DFT results

compound & symmetry & system & functional & electron work function [eV] \\
\hline
FeNb$_8$ & No. 69 & (001) slab, nonmagnetic calculation & r2SCAN & 4.6 \\